First-principles data

Crystal  Symmetry  System  Functional  Remark  Electron work function [eV]
Ca$_2$MgPt$_2$ (100)  Immm  8.6 Å thick film  HSEsol  -  3.19
Mg$_2$Pd$_3$Sb  -  (11$\bar{2}$0) thin film, thickness: approx. 9 Å, indexing: ordered cell, substitution: Ca for outermost Mg  PBEsol  -  2.92
HfTaTi$_2$Se$_8$  Cm  isolated sheet, 1-layer  rVV10  -  5.22
Zr$_4$RuAlC$_2$ (11$\bar{2}$0)  P$\bar{6}$m2  6.5 Å thick film  r2SCAN  -  3.05
PdAu2Zn2  R-3m  (10-11) surface, 10.8 Å film  HISS  -  4.12
TiNb$_7$ (100)  I4/mmm  11.5 Å thick film  HSE06  -  4.66
NbCoP (100)  Pnma  9.1 Å thick film  HSEsol  -  4.83
RuCoCu  -  (10-10) film, about 9 Å thick, with Pd for the outermost Cu  HISS  doubtful  4.39
BaAuAl$_2$Ge (100)  I4mm  6.6 Å thick film  PBEsol  -  3.57
LaFeAl4  Pmma  (001) surface, 6.9 Å film  PBEsol  -  3.19
AuIn$_8$ (100)  I4/mmm  9.8 Å thick film  HSE06  doubtful  3.82
Mg$_2$LaSnGe  -  (100) thin film, roughly 9 Å in thickness, outermost Mg sites occupied by Al  r2SCAN  -  3.32
Ti$_2$NbRu$_3$  -  (110) thin film, t$_{film}$ ≈ 9 Å, surface ∥ parent {110}_cubic, outermost Ru → Al  HSE06  -  4.51
ScPd$_7$Ge$_2$ (100)  I4/mmm  8.0 Å thick film  PBEsol  -  4.63
Y$_2$ZnAl (110)  Fm$\bar{3}$m  10.0 Å thick film  HISS  -  3.68
Ba$_4$PtP  -  (001) thin film, thickness: approx. 10 Å, indexing: ordered cell, substitution: Rh for outermost Pt  HSEsol  -  2.31
TaPt$_2$  -  (001) thin film, roughly 10 Å in thickness, outermost Pt sites occupied by Pd  BEEF-vdW  -  4.95
Pt$_2$Al  -  (100) thin film, ~11 Å thick  r2SCAN  -  4.67
GdPdAl  -  (10$\bar{1}$0) thin film, roughly 12 Å in thickness, outermost Gd sites occupied by Sc  PBEsol  -  3.47
NaIrS$_2$ (11$\bar{2}$0)  P$\bar{3}$m1  3.6 Å thick film  LDA  -  4.75
HfZrCS  R3m  (11-20) surface, 10.1 Å film  PBEsol  -  3.53
Ta$_4$VMn$_5$ (101)  P4/mmm  5.9 Å thick film  r2SCAN+rVV10  -  4.03
Zr2GaC  R-3m  (11-20) surface, 4.9 Å film  PBEsol  -  3.46
TaPt$_4$ (100)  I4/m  12.5 Å thick film  HSE06  -  5.00